Computed values

1. MgLaGa2Al (space group I-4m2), neutral Al on the Mg site, 25-atom simulation cell, with respect to the elemental phases: GGA-PBEsol formation energy -0.1 eV